First-principles data

With B3LYP-D4/C-PCM with 12 explicit outer waters, we obtain for aqueous [Ag(NO3)(OH)(H2O)]⁻ (T-shaped, singlet, ligand bound by 1 O; ligand, in any protonation state: nitrate) an average distance between Ag and the ligand's coordinating O of 2.214 angstrom, an average Ag–O(hydroxide) bond length of 2.137 angstrom, an average Ag–O_w bond distance of 2.870 angstrom, a number of H-bonds donated by the solute to the outer waters of 1 and a hydrogen-bond number N_HB (donor: outer waters, acceptor: solute) of 5.